Relaxed structures from a DFT study of these cases:
- the reaction LaI* + Cl* + HI(g) → LaI2* + HCl(g) at a top La atom (originally bonded to 8 Cl) on LaCl3(10-10)
- the reaction LaI2* + Cl* → La vacancy + LaClI2(g) at a top La atom (originally bonded to 8 Cl) on LaCl3(10-10)
- the reaction La* + 3 Cl* → La vacancy + LaCl3(g) at a top La atom (originally bonded to 8 Cl) on LaCl3(10-10)
- the reaction La* + 3 Cl* + 2 HI(g) → La vacancy + LaClI2(g) + 2 HCl(g) at a top La atom (originally bonded to 8 Cl) on LaCl3(10-10)
- the etch reaction LaCl3(s) + 2 HI(g) → LaClI2(g) + 2 HCl(g) of bulk LaCl3 (P63/m)
- a top La atom (originally bonded to 8 Cl) carrying 1 I (the surface has 1 Cl fewer) on LaCl3(10-10)
- a top La atom (originally bonded to 8 Cl) carrying 2 I (the surface has 2 Cl fewer) on LaCl3(10-10)

They can include metastable forms and reference structures, such as a clean host or a free molecule. Learned potentials proposed many of the starting structures, and made any amorphous part.

A slab (70 Cl, 2 I and 24 La atoms), relaxed in r2SCAN+rVV10 with the first 24 atoms held:
96
Lattice="14.9225 0 0 7.4612 13.1115 0 0 0 32.5" pbc="T T F"
Cl 4.605 1.092 6.001
Cl 12.065 1.092 6
Cl 4.604 5.463 6
Cl 12.065 5.463 6
Cl 12.065 9.834 6
Cl 19.526 9.833 6.001
Cl 1.692 1.092 7.381
Cl 9.152 1.092 7.381
Cl 9.153 5.463 7.381
Cl 16.614 5.463 7.381
Cl 9.153 9.833 7.381
Cl 16.614 9.833 7.381
La 3.735 3.277 7.649
La 11.196 3.277 7.649
La 11.196 7.648 7.649
La 18.657 7.647 7.649
La 11.196 12.018 7.649
La 18.657 12.018 7.649
Cl 6.613 3.278 7.957
Cl 14.074 3.277 7.956
Cl 6.613 7.648 7.957
Cl 14.074 7.648 7.956
Cl 14.074 12.018 7.957
Cl 21.535 12.018 7.956
Cl 4.5 1.092 9.484
Cl 11.957 1.092 9.482
Cl 4.498 5.46 9.485
Cl 11.958 5.464 9.483
Cl 11.96 9.835 9.484
Cl 19.419 9.832 9.484
La 7.432 1.092 9.774
La 14.886 1.092 9.769
La 7.43 5.46 9.77
La 14.888 5.462 9.767
La 7.426 9.833 9.767
La 14.891 9.835 9.77
Cl 1.932 3.276 9.969
Cl 9.399 3.277 9.97
Cl 9.395 7.649 9.97
Cl 16.856 7.648 9.97
Cl 9.393 12.02 9.97
Cl 16.86 12.019 9.97
Cl 6.293 3.273 11.387
Cl 13.737 3.278 11.38
Cl 6.284 7.642 11.381
Cl 13.745 7.654 11.381
Cl 13.754 12.023 11.388
Cl 21.197 12.018 11.381
Cl 1.151 1.092 12.47
Cl 8.647 1.092 12.485
Cl 8.638 5.458 12.473
Cl 16.082 5.455 12.466
Cl 8.621 9.841 12.466
Cl 16.099 9.837 12.473
Cl 5.523 1.092 13.889
Cl 12.958 1.093 13.881
Cl 5.52 5.452 13.881
Cl 12.969 5.474 13.877
Cl 12.981 9.843 13.881
Cl 20.429 9.821 13.878
La 7.489 3.278 14.097
La 14.927 3.277 14.085
La 14.944 7.646 14.077
La 7.484 7.651 14.076
La 7.465 12.02 14.084
La 14.949 12.017 14.096
Cl 2.944 3.265 14.362
Cl 17.876 7.615 14.36
Cl 10.415 7.68 14.359
Cl 10.405 12.031 14.363
Cl 10.405 3.297 14.456
Cl 17.866 11.998 14.456
Cl 0.817 1.092 15.898
Cl 8.304 1.092 15.902
Cl 8.299 5.495 15.892
Cl 15.747 5.451 15.891
Cl 8.285 9.844 15.891
Cl 15.76 9.801 15.892
La 3.708 1.092 16.203
La 11.196 1.092 16.233
La 3.711 5.434 16.2
La 11.185 5.54 16.213
La 18.646 9.755 16.215
La 11.171 9.861 16.201
Cl 5.762 3.275 16.482
Cl 13.187 3.295 16.472
Cl 5.759 7.625 16.477
Cl 13.22 7.669 16.476
Cl 13.222 12.021 16.482
Cl 20.648 12.002 16.473
Cl 2.834 3.26 17.85
Cl 17.757 7.584 17.857
Cl 10.296 7.713 17.856
Cl 10.294 12.034 17.85
I 10.203 3.332 18.377
I 17.664 11.964 18.377

A slab (70 Cl, 2 I and 24 La atoms), relaxed in r2SCAN+rVV10 with the first 24 atoms held:
96
Lattice="14.9225 0 0 7.4612 13.1115 0 0 0 32.5" pbc="T T F"
Cl 4.605 1.092 6.001
Cl 12.065 1.092 6
Cl 4.604 5.463 6
Cl 12.065 5.463 6
Cl 12.065 9.834 6
Cl 19.526 9.833 6.001
Cl 1.692 1.092 7.381
Cl 9.152 1.092 7.381
Cl 9.153 5.463 7.381
Cl 16.614 5.463 7.381
Cl 9.153 9.833 7.381
Cl 16.614 9.833 7.381
La 3.735 3.277 7.649
La 11.196 3.277 7.649
La 11.196 7.648 7.649
La 18.657 7.647 7.649
La 11.196 12.018 7.649
La 18.657 12.018 7.649
Cl 6.613 3.278 7.957
Cl 14.074 3.277 7.956
Cl 6.613 7.648 7.957
Cl 14.074 7.648 7.956
Cl 14.074 12.018 7.957
Cl 21.535 12.018 7.956
Cl 4.5 1.091 9.485
Cl 11.958 1.09 9.483
Cl 4.497 5.463 9.487
Cl 11.958 5.462 9.486
Cl 11.962 9.834 9.485
Cl 19.419 9.835 9.483
La 7.433 1.09 9.77
La 14.886 1.087 9.772
La 7.426 5.467 9.767
La 14.887 5.458 9.766
La 7.425 9.838 9.771
La 14.894 9.835 9.77
Cl 1.932 3.274 9.967
Cl 9.396 3.279 9.969
Cl 16.857 7.646 9.969
Cl 9.393 7.651 9.967
Cl 9.396 12.018 9.97
Cl 16.861 12.018 9.966
Cl 6.29 3.275 11.378
Cl 13.737 3.26 11.39
Cl 6.275 7.665 11.391
Cl 13.75 7.651 11.377
Cl 13.759 12.019 11.388
Cl 21.212 12.018 11.401
Cl 1.171 1.093 12.467
Cl 8.655 1.081 12.475
Cl 8.636 5.475 12.456
Cl 16.097 5.45 12.456
Cl 8.633 9.832 12.466
Cl 16.116 9.844 12.474
Cl 5.535 1.09 13.87
Cl 5.527 5.468 13.869
Cl 12.988 5.457 13.869
Cl 12.996 9.834 13.87
Cl 12.993 1.046 13.98
Cl 20.455 9.879 13.98
La 7.494 3.292 14.065
La 14.947 3.274 14.085
La 14.955 7.633 14.064
La 7.486 7.652 14.084
La 7.536 12.018 14.099
La 14.968 12.018 14.095
Cl 2.978 3.282 14.347
Cl 10.44 7.644 14.347
Cl 10.426 3.295 14.374
Cl 17.887 7.631 14.374
Cl 10.448 12.018 14.358
Cl 17.883 12.018 14.536
Cl 0.905 1.142 15.872
Cl 8.267 1.149 15.884
Cl 15.766 5.444 15.883
Cl 8.305 5.482 15.883
Cl 8.367 9.782 15.872
Cl 15.729 9.776 15.884
La 3.756 1.097 16.196
La 3.726 5.432 16.197
La 11.187 5.494 16.197
La 11.219 9.828 16.195
La 11.121 1.186 16.291
La 18.583 9.74 16.292
Cl 5.777 3.292 16.464
Cl 13.211 3.305 16.495
Cl 5.75 7.62 16.496
Cl 13.238 7.633 16.464
Cl 13.254 12.019 16.477
I 20.873 12.018 17.047
Cl 10.317 12.018 17.824
Cl 2.87 3.259 17.854
Cl 10.272 3.373 17.89
Cl 17.732 7.554 17.891
Cl 10.332 7.667 17.854
I 17.381 12.018 18.348

A slab (70 Cl, 2 I and 24 La atoms), relaxed in r2SCAN+rVV10 with the first 24 atoms held:
96
Lattice="14.9225 0 0 7.4612 13.1115 0 0 0 32.5" pbc="T T F"
Cl 4.605 1.092 6.001
Cl 12.065 1.092 6
Cl 4.604 5.463 6
Cl 12.065 5.463 6
Cl 12.065 9.834 6
Cl 19.526 9.833 6.001
Cl 1.692 1.092 7.381
Cl 9.152 1.092 7.381
Cl 9.153 5.463 7.381
Cl 16.614 5.463 7.381
Cl 9.153 9.833 7.381
Cl 16.614 9.833 7.381
La 3.735 3.277 7.649
La 11.196 3.277 7.649
La 11.196 7.648 7.649
La 18.657 7.647 7.649
La 11.196 12.018 7.649
La 18.657 12.018 7.649
Cl 6.613 3.278 7.957
Cl 14.074 3.277 7.956
Cl 6.613 7.648 7.957
Cl 14.074 7.648 7.956
Cl 14.074 12.018 7.957
Cl 21.535 12.018 7.956
Cl 4.5 1.093 9.485
Cl 11.958 1.089 9.483
Cl 4.498 5.464 9.487
Cl 11.958 5.461 9.485
Cl 11.96 9.834 9.485
Cl 19.419 9.835 9.485
La 7.432 1.094 9.77
La 14.887 1.088 9.772
La 7.428 5.466 9.77
La 14.886 5.457 9.767
La 7.427 9.837 9.771
La 14.891 9.834 9.766
Cl 1.931 3.275 9.967
Cl 9.397 3.28 9.967
Cl 9.394 7.649 9.968
Cl 16.855 7.644 9.967
Cl 9.398 12.02 9.97
Cl 16.859 12.019 9.967
Cl 6.292 3.28 11.382
Cl 13.735 3.259 11.394
Cl 13.745 7.646 11.375
Cl 6.281 7.662 11.393
Cl 13.755 12.023 11.383
Cl 21.218 12.018 11.401
Cl 1.173 1.1 12.469
Cl 8.652 1.096 12.472
Cl 8.645 5.464 12.465
Cl 16.092 5.45 12.459
Cl 8.641 9.833 12.464
Cl 16.105 9.833 12.461
Cl 5.533 1.099 13.87
Cl 5.531 5.469 13.875
Cl 12.982 5.458 13.871
Cl 12.993 9.835 13.862
Cl 12.999 1.03 13.979
Cl 20.469 9.884 13.976
La 7.495 3.289 14.08
La 14.938 3.276 14.094
La 14.953 7.635 14.062
La 7.493 7.651 14.085
La 7.55 12.019 14.097
La 14.965 12.017 14.078
Cl 10.448 7.65 14.349
Cl 2.977 3.294 14.354
Cl 17.883 7.642 14.366
Cl 10.453 12.029 14.354
Cl 17.898 11.998 14.416
Cl 10.41 3.275 14.456
Cl 8.266 1.098 15.885
Cl 0.906 1.151 15.875
Cl 15.761 5.449 15.889
Cl 8.313 5.498 15.889
Cl 8.377 9.782 15.866
Cl 15.726 9.797 15.877
La 3.758 1.11 16.197
La 3.727 5.452 16.197
La 11.2 5.522 16.209
La 11.223 9.842 16.194
La 11.121 1.067 16.277
La 18.577 9.783 16.265
Cl 5.787 3.296 16.473
Cl 13.175 3.287 16.483
Cl 5.747 7.636 16.488
Cl 13.246 7.646 16.466
Cl 13.247 12.021 16.469
I 20.914 11.999 17.08
Cl 10.314 12.032 17.822
Cl 17.543 11.975 17.824
Cl 2.878 3.277 17.856
Cl 17.731 7.595 17.875
Cl 10.341 7.695 17.861
I 10.171 3.321 18.391

A slab (70 Cl, 2 I and 24 La atoms), relaxed in r2SCAN+rVV10 with the first 24 atoms held:
96
Lattice="14.9225 0 0 7.4612 13.1115 0 0 0 32.5" pbc="T T F"
Cl 4.605 1.092 6.001
Cl 12.065 1.092 6
Cl 4.604 5.463 6
Cl 12.065 5.463 6
Cl 12.065 9.834 6
Cl 19.526 9.833 6.001
Cl 1.692 1.092 7.381
Cl 9.152 1.092 7.381
Cl 9.153 5.463 7.381
Cl 16.614 5.463 7.381
Cl 9.153 9.833 7.381
Cl 16.614 9.833 7.381
La 3.735 3.277 7.649
La 11.196 3.277 7.649
La 11.196 7.648 7.649
La 18.657 7.647 7.649
La 11.196 12.018 7.649
La 18.657 12.018 7.649
Cl 6.613 3.278 7.957
Cl 14.074 3.277 7.956
Cl 6.613 7.648 7.957
Cl 14.074 7.648 7.956
Cl 14.074 12.018 7.957
Cl 21.535 12.018 7.956
Cl 4.499 1.093 9.484
Cl 11.958 1.092 9.481
Cl 4.499 5.461 9.484
Cl 11.957 5.463 9.482
Cl 11.959 9.835 9.484
Cl 19.418 9.832 9.484
La 7.43 1.094 9.785
La 14.888 1.093 9.762
La 7.43 5.455 9.774
La 14.888 5.466 9.764
La 7.427 9.828 9.763
La 14.889 9.84 9.77
Cl 1.933 3.281 9.966
Cl 9.398 3.268 9.98
Cl 9.397 7.64 9.969
Cl 16.857 7.654 9.968
Cl 9.395 12.016 9.967
Cl 16.857 12.029 9.98
Cl 6.286 3.27 11.394
Cl 13.734 3.279 11.371
Cl 6.289 7.636 11.377
Cl 13.747 7.657 11.374
Cl 13.744 12.03 11.388
Cl 21.199 12.015 11.369
Cl 1.162 1.096 12.447
Cl 8.643 5.439 12.489
Cl 16.083 5.475 12.457
Cl 8.627 9.819 12.454
Cl 16.098 9.849 12.478
Cl 8.616 1.099 12.555
Cl 5.511 1.097 13.934
Cl 12.976 1.083 13.884
Cl 5.504 5.475 13.87
Cl 12.961 5.472 13.867
Cl 12.963 9.821 13.861
Cl 20.429 9.826 13.868
La 7.489 12.01 14.048
La 7.463 3.306 14.122
La 14.937 3.286 14.055
La 7.475 7.637 14.083
La 14.934 7.658 14.079
La 14.922 11.989 14.105
Cl 10.393 12.027 14.344
Cl 2.93 3.28 14.351
Cl 10.404 7.649 14.358
Cl 17.86 7.653 14.359
Cl 17.878 12.049 14.472
Cl 10.402 3.228 14.559
Cl 0.814 1.096 15.864
Cl 8.304 5.472 15.927
Cl 15.729 5.482 15.879
Cl 8.276 9.813 15.872
Cl 15.76 9.84 15.918
La 3.66 1.098 16.215
La 3.665 5.477 16.196
La 11.205 5.517 16.228
La 11.128 9.831 16.192
La 18.655 9.812 16.221
La 11.376 1.037 16.335
I 8.197 1.068 16.452
Cl 13.271 3.306 16.452
Cl 5.657 3.375 16.479
Cl 5.745 7.634 16.473
Cl 13.213 7.675 16.473
Cl 13.11 11.923 16.469
Cl 20.777 11.969 16.47
Cl 2.757 3.271 17.835
Cl 10.212 12.035 17.831
Cl 17.745 7.641 17.86
Cl 10.291 7.685 17.864
Cl 17.992 11.9 18.003
I 10.491 3.377 18.532

A molecule (1 Cl, 2 I and 1 La atoms), relaxed in r2SCAN+rVV10:
4
pbc="F F F"
La -0.378 0.119 0.071
Cl 0.188 0.906 2.436
I -0.462 -2.811 -0.355
I 0.651 1.785 -2.152
